## BiTlCs$_2$Br$_6$ (P4/mmm, No. 123), P4/mmm site ordering, fraction of unlike pairs = 33%
PBE results
remark: doubtful
density of states within about 0.4 eV of the Fermi energy: 0.162 states/eV per atom